DFT results

Calculations on the gallium iodide GaI3 [P21/c, #14] with HSE06 yield a calculated smallest valence-to-conduction band separation at the same k-point of 3.18 eV.

With PBE, we obtain for the uranium aluminum carbide U2Al3C4 [P63/mmc, #194] a maximum local moment m_max of 0.77 Bohr magnetons, a saturation magnetic polarisation Js of 0.00 T, an unsigned degree of spin polarisation at EF of 0.0 % and a FM stabilisation energy against the most favourable competing order of -6 meV per magnetic atom.

Calculations on NaBa2AsTe [P4/nmm] with r²SCAN+rVV10 yield a mean atomic volume of 35.2 Å^3/atom.

Calculations on Cs3Fe2Br9 [P63/mmc] with r²SCAN+rVV10 yield a crystallographic density Dx of 4.50 g/cm³, an energy relative to competing phases of -12 meV/atom and a cohesive energy Ec of 3.18 eV atom⁻¹.